Calculated properties

We ran PET-OMAD-S (machine-learned potential) on orthorhombic SnSi4Ge5 (space group Imm2, #44) (under biaxial strain of +1% in the (001) plane) and found that its energy relative to the unstrained cell is 1.501 meV/atom and its mean in-plane stress, positive in tension is 1.048 GPa.